Calculated properties

Crystal	Space group	Case	Theory	Remark	Result
TaN (tantalum(III) nitride)	P-62m, #189	Ga diffusion via vacancies, on Ta's site, paired with a vacancy of Ta	DFT (r2SCAN)	-	net Bader charge of the Ga atom in the transition state 1.65 e; m_Ga at the TS 0 μ_B; saddle-point relaxation volume -2.0 Å^3; shortest Ga-N interatomic distance at the saddle point 2.12 angstrom
Al7BN8	Cm	Li on Al's site, an ordered alloy, on the 4b site with 4 N neighbours at a mean 1.90 Å, in the growth that favours it most, with chemical potentials relative to the elements of -0.66 eV for Li and -2.23 eV for Al	r²SCAN with HSE06 band edges	a lower state may be missing; the host itself is unstable; the chemical potentials are unsure; not checked against measurements	defect formation energy ΔHD,q (q = -2, EF = EV) 6.93 eV; ΔHf (EF = E_VBM + Eg/2) 1.85 eV
(0001) face of bare rhenium	-	ordered monolayer of the carboxylic acid C5H10O2 (R-COOH → RCOO* + ½ H2, R = butyl), 5.08 molecules per nm², 1 per cell	rev-vdW-DF2	this kind of calculation missed its lab check	z_max(molecules) − z_max(uncoated surface), excluding H atoms 7.4 angstrom
cubic diamond (carbon)	-	nitrogen-vacancy (NV) center, charge -1, C3v symmetry, atom: the defect's N, with 3 C as neighbours	DFT (r2SCAN)	-	on-site IFC along the stiffest principal axis (rest of the lattice fixed) 45.1 eV/Å²; second-largest eigenvalue of the single-atom Hessian (all other atoms frozen) 44.8 eV/Å²; on-site IFC (softest axis, other atoms fixed) 23.7 eV/Å²
α-cristobalite SiO2(101) slab with 4.9 single Si–OH groups per square nanometer of surface	-	reaction O-Zr(NEtMe)3* + H2S → O-Zr(NEtMe)2(SH)* + HNEtMe (co-reactant's ligand exchange; following O-H* + Zr(NEtMe)4 → O-Zr(NEtMe)3* + HNEtMe; the grafted Zr is bonded to one O and one OH of the surface), 1.63 nm² cell	RPBE//r²SCAN+rVV10	not checked against measurements	binding energy of the reactant to the surface (negative if bound) 0.05 eV; energy of reaction ΔEr (reactants and products both separated) -0.75 eV; overall reaction energy at the most favourable site found (isolated reactants → isolated products) -1.02 eV; ΔE (separated reactants → adsorbed products, before desorption) -0.39 eV; desorption energy of the gas-phase product -0.36 eV
Fe (elemental iron)	Im-3m, #229	(100) cleavage through a layer of interstitial H, 3.22 H per nm² or 1 per 4 primitive cells of the plane, neutral cell, cut between atomic planes 1.39 Å apart	DFT-PBEsol	-	tensile stress across the cleavage plane when rigidly opened by 2.2 Å 8.56 GPa
initially bare Si0.5Ge0.5(100)-p(2×2) with buckled dimers after adsorption of 0.8 O per nm²	-	removal of one surface atom as Si(g), 1.23 nm² cell	r²SCAN+rVV10	not checked against measurements; a rebuilt layer, which a real surface needn't reach; an upper bound; one random arrangement of the alloy	removal energy at the easiest site found, with any ligands taken from the surface 5.31 eV
amorphous HfO2 with 6.7 OH per nm²	-	surface O atom (bonded to Hf, and to Zr of the adsorbate; level with the adsorbate-free surface's top heavy atom) beside the adsorbed product of the step O-H* + ZrCl4 → O-ZrCl3* + HCl, coverage 0.84 per nm²	HSE06 ΔSCF on r²SCAN+rVV10 geometries	its lab check passed, but had no case like this; one small patch, and a learned potential made the glass; the product may have lower forms	O 1s BE (vs. E_vac of the adsorbate-free surface, one-point calibration to experiment) 534.72 eV; O 1s chemical shift referenced to the substrate's own O 1s line 0.37 eV
β-PbF2(111) surface	-	reaction Pb(C2H5)* + F* → Pb vacancy + PbF(C2H5)(g) at a top Pb atom (originally bonded to 7 F), 1.35 nm² cell	r²SCAN+rVV10	not checked against measurements; may include a rearrangement of the surface; the vacancy's form may be peculiar to r2SCAN+rVV10	ΔE_des of the etch product 2.24 eV
Y-substituted wurtzite AlN (16.7% of all cation sites) with substitution limited to every second c-plane cation layer	-	stress-free, Al40Y8N48 cell, uniform polarization reversal through the layered hexagonal structure	DFT (r2SCAN)	-	c-axis spontaneous polarization, half the polarization change on switching 121.4 μC/cm²
Pd2Si	P-62m	Mn migration by the vacancy mechanism, on Pd's site, paired with a vacancy of Pd	RPBE on r²SCAN geometries	not checked against measurements; activation energies built on it missed their lab check	activation energy for migration within the (001) plane 0.99 eV; upper-bound activation energy for migration in three dimensions 1.19 eV; highest saddle-point energy for solute jumps, relative to the most stable solute–vacancy pair 0.70 eV
Ge-Ge bond-breaking attack of HF2⁻(aq) on the Ge(GeH3)(OH)2-GeH3 cluster model of germanium	-	1 further explicit water, etchant at 1 mol/L, associative path	r²SCAN-D4/SMD//B3LYP-D4	this method missed its lab check; with so few waters the barrier may be far off; ωB97M-V's barriers for Ge and SiGe are far above those from measured etch rates	ΔG‡(25 °C, largest rise from reactants or any earlier minimum) 105.7 kJ mol⁻¹; log10 of the Eyring rate constant per bond (s⁻¹) at 25 °C and 1 M etchant -5.7
bare (110) face of RuAl	-	C atom (bonded to 2 H, C and Ru, and to Ru of the surface) of intact adsorbed (2,4-dimethylpentadienyl)(ethylcyclopentadienyl)ruthenium, coverage 1.00 per nm²	r²SCAN ΔSCF on r²SCAN+rVV10 geometries	its lab check passed, but had no case like this; partly dissociated, with a bond stretched by over 18%	C 1s binding energy (referenced to the Fermi level, calibrated to one measured line) 284.23 eV
HfO2 + 6.25 at.% Sr + 12.5 at.% Ta (cation basis), orthorhombic Pbca, antipolar	-	stress-free, one quasi-random Hf26Ta4Sr2O64 cell	DFT-PBEsol	not checked against measurements	shortest pseudocubic lattice parameter 5.009 angstrom; intermediate pseudo-cubic cell parameter 5.065 angstrom; longest pseudocubic axis 5.234 angstrom
near-interface W_Ga plus H in an a-Al2O3/a-InGa3Zn2O8 stack	-	6.4 Å into the amorphous InGa3Zn2O8 from interface 1	TASK	one site in one model; the glass itself may hold the carrier; includes a wider rearrangement of the stack; an unsure charge correction; not checked against measurements	(+4/+3) charge transition level above the VBM of amorphous InGa3Zn2O8 1.84 eV
cation–anion codoped Pca2₁ ZrO2 (Y on 3.12% of cation sites, H on 1.56% of anion sites)	-	stress-free, one quasi-random Zr31YO63H cell, uniform polarization reversal with the polar and spacer layers swapping roles	DFT (LDA)	not checked against measurements	polarization reversal barrier 42.3 meV per formula unit; ΔE between final and initial polarization states, E_final − E_initial, with dopants kept on their original sites 11.5 meV per formula unit; c-axis spontaneous polarization, half the polarization change on switching 54.9 μC/cm²